Computed values

ZrAu (P4/nmm) / LDA / volume 19 Å³ per atom